- stannite-type Cu2CdGeTe4: HSE06 calculated minimum direct energy gap 0.74 eV, calculated E_g^SOC 0.46 eV
- Nb2VO7 (Cm): r2SCAN+U+rVV10 atomic volume 13.2 A^3/atom
- Co2Be (Pnma), (013) surface: r2SCAN work function Φ 5.09 eV
- LaAsS(001) surface (#62): r2SCAN+rVV10 surface energy γ 0.72 J m⁻²
- NaFe2SbO6 (#57): r2SCAN+U magnetization M 0.00 μB/atom
- Fe3Rh4In (Im-3m): r2SCAN magnetization M 1.67 μB/atom
- Heusler Fe2TiSi: the RPA on formation and cohesion (on r2SCAN's orbitals) cohesive energy E_coh from ACFDT-RPA 4.97 eV/atom
- NaLi2Mn4N3S (#99): r2SCAN maximum local magnetic moment 3.53 Bohr magnetons, magnetisation μ_0M 0.00 T, magnitude of the spin polarization at the Fermi level 0.00 %, energy by which FM order is favored over the best competing order -251 meV per magnetic atom
- Ta2Fe3Co (#166): r2SCAN (remark: the magnetic order is undecided) maximum local magnetic moment 2.31 Bohr magnetons, magnetisation μ_0M 0.00 T, magnitude of the spin polarization at the Fermi level 0.00 %, energy by which FM order is favored over the best competing order -4 meV per magnetic atom
- LiAl(CO3)2·10H2O (#2): r2SCAN+rVV10 D_calc 1.83 g/cm3, energy relative to the most stable decomposition products 23 meV/atom, atomization energy per atom 4.14 eV/atom
- Cr2Ga7Ge (R-3m): r2SCAN (remark: the magnetic order is undecided) magnetization M 0.00 μB/atom
- Ag2BeSnSe4(110) surface (#82): r2SCAN+rVV10 surface energy γ 0.78 J m⁻²
- Ni2HfO4 (#76): r2SCAN+U formation energy per atom -2.23 eV/atom
- Ti2TcO6 (Pm): r2SCAN maximum local magnetic moment 1.54 Bohr magnetons, magnetisation μ_0M 0.00 T
- Sr3ZrSe5 (#69): r2SCAN atomic volume 31.8 A^3/atom
- MgNb (#2): r2SCAN D_calc 4.79 g/cm3, energy relative to the most stable decomposition products 28 meV/atom, atomization energy per atom 4.04 eV/atom, DOS at E_F 0.83 per eV per atom
- CaYFe4Si4 (#123): r2SCAN maximum local magnetic moment 2.47 Bohr magnetons, magnetisation μ_0M 0.69 T, magnitude of the spin polarization at the Fermi level 33 %, energy by which FM order is favored over the best competing order 13 meV per magnetic atom
- CuB2O4 (#2): r2SCAN+U K_0 168 GPa
- LiCuTe (#216): r2SCAN+rVV10 formation energy per atom -0.61 eV/atom
- Ba2Mn2F11 (#145): r2SCAN+U atomic volume 14.7 A^3/atom
- Ca3WInAs5 (Cm): r2SCAN D_calc 5.24 g/cm3, energy relative to the most stable decomposition products 117 meV/atom, atomization energy per atom 3.86 eV/atom, DOS at E_F 0.14 per eV per atom
- Zn2MnSnO6 (#146): r2SCAN+U+rVV10 maximum local magnetic moment 2.65 Bohr magnetons, magnetisation μ_0M 0.34 T, energy by which FM order is favored over the best competing order 3 meV per magnetic atom
- Ba3FeTiN4 (#12): r2SCAN formation energy per atom -1.04 eV/atom
- NbCoP (Pnma): r2SCAN magnetization M 0.25 μB/atom
- Fe4CoB3(102) surface (#140): PBEsol surface energy γ 2.94 J m⁻²
- Fe7Ta3O18 (#149): r2SCAN (remark: the magnetic order is undecided) maximum local magnetic moment 3.90 Bohr magnetons, magnetisation μ_0M 0.17 T, energy by which FM order is favored over the best competing order -335.9 meV per magnetic atom
- Mg7FeV6O14 (#2): r2SCAN+U K_0 175 GPa
- Cu3MnO4 (#215): r2SCAN+U magnetization M 0.25 μB/atom
- CuMnInO3 (#160): r2SCAN+U calculated energy band gap 0.75 eV
- Zr6N7 (#115): the learned potential PET-MAD, at its own relaxed structure and not DFT's equilibrium volume predicted by a machine-learned interatomic potential 12.26 A^3/atom, MLFF-predicted E_form after MLFF relaxation -1.807 eV/atom, energy relative to competing phases from a machine-learning potential at its own optimized geometries 87 meV/atom
- ScIn3S6 (#156): r2SCAN+rVV10 magnetization M 0.00 μB/atom
- Co2NiCu3As3 (#129): r2SCAN+rVV10 (remark: the magnetic order is undecided) maximum local magnetic moment 0.19 Bohr magnetons, magnetisation μ_0M 0.02 T, magnitude of the spin polarization at the Fermi level 15 %, energy by which FM order is favored over the best competing order 0.0 meV per magnetic atom